Computed values

Compound & Symmetry & System & Method & Result \\
\hline
triclinic In$_{12}$C$_2$P$_3$N & P1, No. 1 & +2.4% (001) biaxial strain & r2SCAN meta-GGA & unit-cell parameter a 6.504 angstrom; lattice parameter b 7.620 angstrom; lattice constant c 8.057 angstrom; volumetric mass density 6.596 g/cm^3; average nearest-neighbor distance 2.467 angstrom; minimum distance from N to its nearest neighbors 2.368 angstrom \\
cubic MnAl (manganese aluminum) & Pm$\bar{3}$m, No. 221 & +0.75% [111] uniaxial strain & PBEsol+DMFT & maximum PM-phase persistent d-shell moment 1.985 μB; largest unscreened (instantaneous) d-shell local moment 2.581 μB; quasiparticle mass enhancement 4.347 \\
hexagonal Zr$_2$NiSbP & P6$_3$/mmc, No. 194 & +3.6% (0001) biaxial strain & MACE-MPA-0 (machine-learned potential) & V/N 19 A^3/atom \\
tetragonal CdHg$_4$Se$_2$Te$_3$ & I$\bar{4}$m2, No. 119 & - & Stillinger-Weber (force field) & elastic stiffness c44 20.45 GPa; ν (Hill average) 0.335; v$_L$ (polycrystal) 2.981 km/s; polycrystalline transverse sound velocity 1.483 km/s; Debye characteristic temperature from elastic data 157.0 K \\
rhombohedral Cr$_2$Ti$_3$Hf$_2$N$_7$ & R3m, No. 160 & - & PET-OMat-S (machine-learned potential) & wavenumber of the lowest-lying optical phonon at the Brillouin zone centre (negative if imaginary) 76.36 cm^-1 \\
rhombohedral BaCaSeTe & R3m, No. 160 & - & DFT-LDA & calculated E$_g$^dir 2.411 eV \\
monoclinic Cd$_8$SeS$_3$Te$_4$ & Pm, No. 6 & at a pressure of 1 GPa & HSE06 hybrid DFT & calculated E$_g$ 0.9 eV \\
trigonal ZnHgSSe & P3m1, No. 156 & under biaxial strain of -4.5% in the (10$\bar{1}$0) plane, other dimensions fixed & TASK & hole eff. mass (directional harmonic avg.) 0.381 m0 \\